{"compound": "rock-salt SnAs", "space_group": "Fm-3m", "system": "(111) surface", "method": "r2SCAN", "E_surf [J/m2]": 0.30}
{"compound": "LaOs2RhB2", "space_group": "Cmmm", "system": "(021) surface", "method": "r2SCAN", "E_surf [J/m2]": 2.00}
{"compound": "KZr3Se4", "space_group": "P-6m2", "system": "(0001) surface", "method": "r2SCAN", "E_surf [J/m2]": 0.53}
{"compound": "La₃Mg₃Ni₂Zn", "space_group": "P-62m", "system": "(21-30) slab, nonmagnetic calculation", "method": "r2SCAN", "E_surf [J/m2]": 0.94}
{"compound": "Hf₃NaPd₅", "space_group": "P4/nmm", "system": "(0 0 1) slab", "method": "r2SCAN+rVV10", "E_surf [J/m2]": 0.24}
{"compound": "CaYCuI6", "space_group": "C2", "system": "(021) surface", "method": "r2SCAN+rVV10", "E_surf [J/m2]": 0.14}
{"compound": "Ru₈Th₅Y₃", "space_group": "Pm-3m", "system": "(1 0 0) slab", "method": "r2SCAN+rVV10", "E_surf [J/m2]": 1.58}
{"compound": "CaLa₂Pt₂", "space_group": "Cmmm", "system": "(0 1 0) slab", "method": "r2SCAN+rVV10", "E_surf [J/m2]": 0.73}
{"compound": "BaIrPt₂Th₂", "space_group": "Cmcm", "system": "(0 1 0) slab", "method": "PBE", "E_surf [J/m2]": 0.18}
{"compound": "As₄CsRu₄Th", "space_group": "P4/mmm", "system": "(0 0 1) slab, terminated at a different atomic plane", "method": "PBE", "E_surf [J/m2]": 0.40}
{"compound": "Mg10Pd9Au2", "space_group": "P-3", "system": "(0001) surface", "method": "r2SCAN", "E_surf [J/m2]": 1.33}
{"compound": "AuBa₄CsPt₄", "space_group": "Cm", "system": "(1 0 0) slab", "method": "PBE", "E_surf [J/m2]": 0.11}
{"compound": "BaMo₂P₂", "space_group": "I4/mmm", "system": "(0 0 1) slab, terminated at a different atomic plane", "method": "PBE", "E_surf [J/m2]": 1.04}
{"compound": "MgAu8", "space_group": "P-62m", "system": "(11-22) surface", "method": "r2SCAN", "E_surf [J/m2]": 0.91}
{"compound": "IrLaSr", "space_group": "F-43m", "system": "(3 3 1) slab", "method": "PBE", "E_surf [J/m2]": 0.55}
{"compound": "AlSi₂Y₂", "space_group": "Immm", "system": "(0 1 0) slab", "method": "r2SCAN", "E_surf [J/m2]": 1.19}